| Formula | Symmetry | System | Method | Remark | Surface energy per unit area [J/m²] |
|---|---|---|---|---|---|
| CoB | Pnma, no. 62 | (001) surface plane, 7.7 Å slab | MACE-MPA-0 (machine-learned potential) | - | 2.58 |
| ordered Ga₀.₅Al₀.₅N | R3m, no. 160 | (11-20) surface plane, 9.4 Å slab | PBE | doubtful: it includes the strain energy of another functional's geometry | 2.06 |
| CuGaS₂ | P3m1, no. 156 | (11-20) surface plane, 5.6 Å slab | LDA | doubtful: it includes the strain energy of another functional's geometry | 0.55 |
| AgTcO4 | I41/a | (001) surface, 11.1 Å film | PBE | - | 0.13 |
| MgZr₂O₅ | Cmcm, no. 63 | (001) surface plane, 5.2 Å slab | PBE+rVV10L | doubtful: it includes the strain energy of another functional's geometry | 1.65 |
| VWSi₄ | Cmmm, no. 65 | (010) surface plane, 15.6 Å slab | PBE+rVV10L | doubtful: it includes the strain energy of another functional's geometry | 2.65 |
| V₂WTi | Fm-3m, no. 225 | (110) surface plane, 8.7 Å slab | PBEsol | - | 2.57 |
| ScNbGa₂ | P4/mmm, no. 123 | (110) surface plane, 10.2 Å slab | PBEsol | - | 1.39 |
| Ta₂NbIr | Fm-3m, no. 225 | (110) surface plane, 4.5 Å slab | PBEsol | - | 2.63 |
| wurtzite AlAs | P63mc | (11-20) surface, 12.1 Å film | RPBE | doubtful: it includes the strain energy of another functional's geometry | 0.58 |
| rocksalt ScN | - | (001) surface plane, 11.3 Å slab | PBE | - | 1.17 |
| ordered W₀.₅Mo₀.₅B₂ | R3m, no. 160 | (11-20) surface plane, 6.0 Å slab | PBE | doubtful: it includes the strain energy of another functional's geometry | 3.00 |
| MgCdZnO3 | Cm | (010) surface, 6.6 Å film | PBE | doubtful: it includes the strain energy of another functional's geometry | 0.99 |
| W₂MoGeSi₅ | Cm, no. 8 | (010) surface plane, 6.8 Å slab | PBEsol | - | 2.40 |
| AgCuSn | I4/mmm, no. 139 | (001) surface plane, 6.4 Å slab | PBEsol | doubtful: it includes the strain energy of another functional's geometry | 0.53 |
| Al₂CTe | R3m, no. 160 | (11-20) surface plane, 10.8 Å slab | r2SCAN+SOC | doubtful: it includes the strain energy of another functional's geometry | 0.36 |
| LuNi₂B₂C | I4/mmm, no. 139 | (100) surface plane, 6.9 Å slab | PBE | doubtful: it includes the strain energy of another functional's geometry | 2.44 |
| BaTeO₃ | P2₁/m, no. 11 | (001) surface plane, 6.8 Å slab | PBEsol | - | 0.17 |
| Hf₃ZrCN | Amm2, no. 38 | (010) surface plane, 11.3 Å slab | PET-OMat-S (machine-learned potential) | - | 1.73 |
| In₅NP₂As₂ | R3m, no. 160 | (11-20) surface plane, 8.3 Å slab | PBE | - | 0.36 |
| CoCuSn₂ | P-3m1, no. 164 | (10-10) surface plane, 13.8 Å slab | r²SCAN | - | 1.16 |
| Li₃AlGa₂S₃Se₃ | Cm, no. 8 | (010) surface plane, 5.5 Å slab | r²SCAN | - | 0.47 |
| S | Cmmm, no. 65 | (001) surface plane, 15.5 Å slab | SevenNet-l3i5 (machine-learned potential) | - | -0.84 |
| Hg₂ZnS₂Se | P3m1, no. 156 | (11-20) surface plane, 10.4 Å slab | Stillinger-Weber (force field) | - | 0.68 |